When a sheet of Hf6S10TeSe (+3% biaxial strain in its plane) is calculated with GGA-PBE, the valence band maximum below the vacuum level is 5.94 eV. We ran HSE06@PBE on a 2D slab of HfPtSSe3 (biaxial strain ε∥ = +3%) (remark: doubtful) and found that its valence band maximum below the vacuum level is 6.12 eV. We ran GGA-PBE on a 2D slab of Ge3S4Se2 (remark: doubtful) and found that its valence band maximum below the vacuum level is 5.65 eV. We ran RPBE on a sheet of WMoTe4 and found that its valence band maximum below the vacuum level is 4.67 eV. We ran r2SCAN+D3(BJ) on a 2D slab of CaCl2 (εyy = +3%, other strain components zero, y in-plane and ⊥ shortest lattice vector) and found that its valence band maximum below the vacuum level is 8.49 eV. When a 2D slab of GeSe (biaxial strain ε∥ = +2%) is calculated with GGA-PBE, the valence band maximum below the vacuum level is 4.81 eV. We ran GGA-PBEsol on a sheet of GeSSe (remark: doubtful) and found that its valence band maximum below the vacuum level is 5.59 eV. We ran HSE on a 2D slab of CaSnF2I2 (remark: doubtful: the step to a band edge, which was taken from another method's bands, may not hold here) and found that its valence band maximum below the vacuum level is 6.57 eV. When a 2D slab of HfSe2 (εyy = +2.4%, other strain components zero, y in-plane and ⊥ shortest lattice vector) is calculated with HSE06@PBE, the valence band maximum below the vacuum level is 5.86 eV. When a 2D slab of In4AlGaS6 (with the lattice vectors of In4AlGaSe6) is calculated with HSE06@PBE (remark: doubtful), the valence band maximum below the vacuum level is 6.67 eV. We ran GGA-PBEsol on a 2D slab of Bi4Sb2S9 and found that its valence band maximum below the vacuum level is 5.93 eV. We ran r²SCAN on a sheet of MnBi2Te4 (+1.6% biaxial strain in its plane) and found that its valence band maximum below the vacuum level is 5.06 eV.